Simulation summary

crystal & space group & case & method & remark & net spin moment of the cell [μB] & largest spin moment on one atom [μB] \\
\hline
strontium hydride bromide & P4/nmm, tetragonal & neutral interstitial Br, simulation box of 24 atoms & TASK & doubtful: a label or description may not fit the structure that was computed & 1 & 0.063 \\